DFT results

With r2SCAN+rVV10, we obtain for the Co_2 cluster on α-cristobalite SiO2(101) with 4.9 Si-CH3 groups per nm² (lowest-energy 3D or upright configuration) a d_min(Co-Co) in the cluster of 2.17 Å, a distance to the nearest surface O atom of 2.04 Å, a Bader net charge on the supported cluster (positive = electron-deficient) of 0.05 e, a Hirshfeld-partitioned net spin moment on the supported cluster of 4.0 μ_B and an adhesion energy relative to the free cluster frozen in its supported geometry (positive = bound) of 0.94 eV.